Simulation summary

DFT (r2SCAN) predicts that a Zn atom (bonded to 4 O; 3.50 Å from the defect) at an O vacancy holding one H (charge +1; as H on metal; the missing O was bonded to 2 In and 1 Zn; nearest metals Zn at 1.8 Å, In at 2.0 Å, In at 2.3 Å, In at 3.2 Å and Zn at 3.5 Å) in a-InZnO (In:Zn = 1:2) (remark: such values missed their lab check; a learned potential made the glass) has a quadrupole coupling C_Q of ⁶⁷Zn of -23.4 MHz and a field-gradient asymmetry η of 0.20.

LAK on r2SCAN geometries predicts that a Zn atom (bonded to 4 O; 3.13 Å from the defect) at an O vacancy holding one H (charge +1; as H on metal; the missing O was bonded to 2 Ga and 1 Zn; nearest metals Ga at 1.6 Å, Ga at 2.0 Å, Zn at 2.5 Å, Zn at 3.1 Å and Zn at 3.3 Å) in a-GaZnO (Ga:Zn = 1:1) (remark: such values missed their lab check; a learned potential made the glass) has a quadrupole coupling C_Q of ⁶⁷Zn of 23.8 MHz.

HSE06 on r2SCAN geometries gives a Zn atom (bonded to 3 O and 1 H; to 4 O without the defect; 1.73 Å from the defect) at an O vacancy holding one H (charge -1; as H on metal; the missing O was bonded to 1 Ga and 3 Zn; nearest metals Ga at 1.8 Å, Zn at 1.9 Å, Zn at 2.5 Å, Zn at 2.9 Å and Zn at 3.3 Å) in non-crystalline In–Ga–Zn oxide with [In]:[Ga]:[Zn] = 2:1:3 (remark: such values missed their lab check; a learned potential made the glass; it may ionize in a larger cell; metals trap two of the electrons, and in HSE06 such forms are almost never as stable as charge +1; the sign means little, as η is near 1) a quadrupole coupling C_Q of ⁶⁷Zn of -15.5 MHz.

DFT (r2SCAN) gives a Zn atom (bonded to 4 O; 3.53 Å from the defect) at interstitial H (charge -1; as H on metal; nearest metals In at 1.8 Å, Zn at 2.7 Å, In at 2.8 Å, Zn at 2.9 Å and Zn at 2.9 Å) in a-InZnO (In:Zn = 1:5) (remark: such values missed their lab check; a learned potential made the glass; usually not the lowest form at this charge; includes a lasting rearrangement of the glass) a quadrupole coupling C_Q of ⁶⁷Zn of 10.7 MHz and a field-gradient asymmetry η of 0.49.

HSE06 on r2SCAN geometries gives a Zn atom (bonded to 4 O at 1.90 to 2.05 Å) (the higher in coupling of 2 such) in amorphous In-Zn oxide (In:Zn = 1:3) (defect-free, quenched sample 6) (remark: such values missed their lab check; a learned potential made the glass) a quadrupole coupling C_Q of ⁶⁷Zn of 22.2 MHz.

HSE06 on r2SCAN geometries predicts that a Zn atom (bonded to 4 O at 1.92 to 2.03 Å) in amorphous In-Ga-Zn oxide (In:Ga:Zn = 1:3:6) (defect-free, quenched sample 8) (remark: such values missed their lab check; a learned potential made the glass) has a quadrupole coupling C_Q of ⁶⁷Zn of 16.5 MHz.

DFT (r2SCAN) gives a Zn atom (bonded to 4 O; 3.62 Å from the defect) at an O vacancy (charge +2; the missing O was bonded to 3 Zn; nearest metals Zn at 2.1 Å, Zn at 2.7 Å, Zn at 2.7 Å, Ga at 3.2 Å and Zn at 3.3 Å) in amorphous Ga-Zn oxide (Ga:Zn = 1:2) (remark: such values missed their lab check; a learned potential made the glass; includes a lasting rearrangement of the glass) a quadrupole coupling C_Q of ⁶⁷Zn of 25.2 MHz and a field-gradient asymmetry η of 0.69.

DFT (r2SCAN) predicts that a Zn atom (neighbours O at 2.00 and 2.08 Å; H at 1.72 Å; nearest metal Zn at 2.65 Å; 1.62 Å from the defect) at an O vacancy holding one H (charge -1; as H on metal; the missing O was bonded to 4 Zn; nearest metals Zn at 1.6 Å, Zn at 1.8 Å, Zn at 1.8 Å, Zn at 2.5 Å and Zn at 3.4 Å) in a-GaZnO (Ga:Zn = 1:5) (remark: such values missed their lab check; a learned potential made the glass; metals trap two of the electrons, and in HSE06 such forms are almost never as stable as charge +1) has a quadrupole coupling C_Q of ⁶⁷Zn of -13.3 MHz and a field-gradient asymmetry η of 0.68.